First-principles data

HSE06 gives niobium metal (Nb) (space group Fddd) ((010)-plane biaxial strain: -0.75%) a computed band gap of 0.00 eV. In experiments on unstrained Nb (phase not stated), the band gap is 0 eV (a metal, no gap).
HSE06 gives Ta3Ir4Cu (space group Pmmm) a density of states within about 0.2 eV of the Fermi level of 0.514 states/eV per atom, a shear modulus (Hill average) of 100.0 GPa, a Young's modulus (Hill average) of 269.1 GPa, a Poisson's ratio (Hill average) of 0.345, a longitudinal speed of sound in a polycrystal of 4.732 km/s and a transverse speed of sound in a polycrystal of 2.300 km/s.